{"compound": "a-InGaZnO4 at a low density of 5.24 g/cm³", "system": "O atom (bonded to 1 In, 1 Ga and 1 Zn; 4.00 Å from the defect) at interstitial H (charge -1; as a hydroxyl; nearest metals Zn at 2.4 Å, Zn at 2.4 Å, Ga at 2.7 Å, In at 3.0 Å and Zn at 3.4 Å)", "method": "HSE06 on r2SCAN geometries", "remark": "such values missed their lab check; a learned potential made the glass; metals trap two of the electrons, and in HSE06 such forms are almost never as stable as charge +1; includes a lasting rearrangement of the glass", "quadrupole coupling C_Q of ¹⁷O [MHz]": 6.23}